Calculated properties

crystal & case & functional & remark & ε$_{∞}$,⊥ & ε$_{∞}$,∥ \\
\hline
wurtzite AlN co-doped with Mg (16.7% of cation sites) and Ta (8.33% of cation sites) & stress-free, one quasi-random Al36Mg8Ta4N48 cell & r²SCAN+rVV10 & this method missed its lab check & 4.57 & 4.82 \\